First-principles data

crystal & space group & case & observed & theory & remark & work function [eV] \\
\hline
Cu2As & P4/nmm & (100) surface, 5.6 Å film & - & GGA-PBEsol & - & 4.8 \\
(10-10) α-Co surface & - & 6.5 Å thick film & Co (P63/mmc): work function = 5 eV (approximate mid-value of reported values) & GGA-PBE & - & 4.7 \\
CoAg & P4/nmm & (110) surface, 5.8 Å film & - & GGA-PBE & - & 4.3 \\
ordered HfTe$_{1.5}$Se$_{0.5}$ & - & ultrathin sheet & - & GGA-PBE & - & 4.8 \\
GaAl5As6 & C2/m & (100) surface, 13.4 Å film & - & r²SCAN & - & 4.8 \\
CoPtSi2 & - & (010) film, about 12 Å thick (on the ordered crystal's own axes) & - & vdW-DF-cx & - & 4.9 \\
MgFeClI$_3$ & - & ultrathin sheet & - & GGA-PBE & doubtful & 5.0 \\
(100) TaVN$_2$ surface & Imm2 & 8.6 Å thick film & - & GGA-PBE & - & 4.3 \\
(001) WGe$_2$ surface & I4/mmm & 12.3 Å thick film & - & PW91 & - & 4.5 \\
(100) GaSb surface & I-4m2 & 13.6 Å thick film & GaSb (F-43m): work function = 4 eV (single crystal, (100) face, p-type) & GGA-PBEsol & - & 4.3 \\
IrGe & Pnma & (010) surface, 3.6 Å film & - & WC & - & 4.7 \\
(100) Co$_2$CSe surface & Pmn2$_1$ & 7.0 Å thick film & - & PW91 & - & 5.2 \\